Crystal & Space group & Method & Remark & Result \\
\hline
tetragonal Rb$_4$CrSe$_4$ & #137 & r²SCAN+rVV10 & - & ab-plane hole mass 2.6 m_e; hole effective mass along [001] 5.6 m_e \\
orthorhombic CsNaPbO$_3$ & #63 & r²SCAN shifted to the HSE06 gap & - & theoretical E$_{onset}$ − E$_g$ 0.20 eV; photon energy hν at the 10 per micron onset of direct absorption 3.45 eV; optical absorption coefficient for vertical transitions at a wavelength of 589 nm 0.00 per μm; theoretical maximum power conversion efficiency of a 0.5 μm thick solar cell from direct absorption 9.2 % \\
monoclinic Ag$_8$Zn$_3$Al$_2$ & #12 & DFT (r2SCAN) & - & ħω_p 5.27 eV; Fermi velocity v$_F$ (rms) 8.34 ×10⁵ m/s; figure of merit ρ$_{0λ}$ 15.9 ×10⁻¹⁶ Ω m²; lowest free-carrier plasma energy 4.93 eV; largest principal value of ω$_p$ 5.77 eV; resistivity × MFP along the best axis 13.8 ×10⁻¹⁶ Ω m² \\
Tl2Ni3F8 & C2/m & r²SCAN+U shifted to the HSE06 gap & - & RI (long-wavelength limit) 1.67; ε$_{inf}$ 2.80; n(589 nm) 1.70; double refraction at long wavelengths 0.035; birefringence at 589 nm 0.044; Abbe coefficient 32 \\
orthorhombic Zr$_3$Al$_5$ & #63 & DFT (r2SCAN) & - & imaginary part of the interband dielectric function at 0.5 eV 55; imaginary part of the interband dielectric function at 0.75 eV 42; imaginary part of the interband dielectric function at 1 eV 32; imaginary part of the interband dielectric function at 1.25 eV 25; imaginary part of the interband dielectric function at 1.5 eV 22; imaginary part of the interband dielectric function at 2 eV 18 \\
monoclinic UTi$_2$O$_6$ & #12 & r²SCAN+U shifted to the HSE06 gap & - & theoretical E$_{onset}$ − E$_g$ 0.33 eV; photon energy hν at the 10 per micron onset of direct absorption 5.10 eV; optical absorption coefficient for vertical transitions at a wavelength of 589 nm 0.00 per μm; theoretical maximum power conversion efficiency of a 0.5 μm thick solar cell from direct absorption 9.7 % \\
orthorhombic Mg$_3$MnPt$_4$ & #51 & DFT (r2SCAN) & - & formation energy -0.83 eV atom⁻¹ \\
monoclinic Ba$_3$BiP & #14 & r²SCAN+SOC & - & spin-splitting energy ΔE (VB) 0.00 meV; spin-splitting coefficient α$_{VB}$ 0.00 eV Å; conduction-band spin splitting 0.00 meV; linear spin-splitting coefficient of the conduction band 0.00 eV Å \\
TlCu2S2 & I4/mmm & DFT (r2SCAN) & - & width of the hyperbolic region 0.18 eV; mean ε2 over 800–2500 nm (interband only, no Drude term) 3.9 \\
triclinic C$_{18}$H$_{16}$O$_6$ & #2 & hybrid DFT (HSE06) & - & theoretical bandgap 2.12 eV \\
HgWO3F2 & P21/m & hybrid DFT (HSE06) & - & theoretical bandgap 4.82 eV \\
monoclinic LiAgF$_2$ & #12 & DFT (r2SCAN) & - & mean atoms-in-molecules (AIM) basin volume for Li 2.9 Å3; mean atoms-in-molecules (AIM) basin volume for Ag 16.6 Å3; mean atoms-in-molecules (AIM) basin volume for F 12.9 Å3 \\
monoclinic Rb$_2$Pb$_2$S$_3$ & #15 & r²SCAN+rVV10 & - & V$_{zz}$(Rb) -4.57 ×10²¹ V/m²; EFG asymmetry (Rb) 0.65; absolute value of eQV_zz/h at the rubidium nucleus 14.7 MHz; position of the highest-frequency peak in the rubidium NQR spectrum 7.86 MHz; V$_{zz}$(Pb) -26.7 ×10²¹ V/m²; EFG asymmetry (Pb) 0.96 \\
monoclinic C$_9$H$_{16}$O$_5$ & #4 & r²SCAN+SOC & - & spin-splitting energy ΔE (VB) 0.00 meV; conduction-band spin splitting 0.00 meV \\
WCr3Ir4 & I4/mmm & DFT (r2SCAN) & - & K$_0$ 240 GPa \\
Ba3Mg2Au4Zn2 & P-3m1 & DFT (r2SCAN) & - & Ba 5d partial density of states at the Fermi level per eV per Ba atom 0.93; Au 5d partial density of states at the Fermi level per eV per Au atom 0.042; Zn 3d partial density of states at the Fermi level per eV per Zn atom 0.005 \\
monoclinic ScTi$_2$Zn$_2$ & #12 & DFT (r2SCAN) & - & net magnetization 0.00 μB per atom \\
rhombohedral La$_4$AsTe$_3$ & #166 & r²SCAN+rVV10 & metallic, and in good metals electrons carry most of the heat & B/G ratio 2.01; longitudinal sound velocity 4.02 km/s; shear sound velocity 2.20 km/s; mean sound speed 2.45 km/s; T$_{Debye}$ 228 K; minimum lattice contribution to the thermal conductivity 0.46 W/mK \\
monoclinic HgIn$_2$SnI$_4$ & #12 & r²SCAN+rVV10 & - & theoretical bandgap 1.05 eV \\
monoclinic Tl$_3$Sm$_2$DyS$_6$ & #12 & r²SCAN+rVV10 & - & energy separation between the two highest valence bands 1.06 eV \\
orthorhombic Sr$_2$RhPtAl$_4$ & #38 & DFT (r2SCAN) & - & CIE L* 75; redness (a*) 5; b* value 14; C* value in CIELAB color space 15 \\
VNi3 & Pmmn & DFT (r2SCAN) & - & K$_0$ 240 GPa \\
orthorhombic NbMoPd$_6$ & #25 & DFT (r2SCAN) & - & formation energy -0.25 eV atom⁻¹ \\
hexagonal Tb$_2$RhSi$_3$ & #194 & DFT (r2SCAN) & - & reflectance (λ = 450 nm) 45 %; reflectance (λ = 550 nm) 49 %; reflectance (λ = 633 nm) 51 %; reflectance (λ = 650 nm) 51 % \\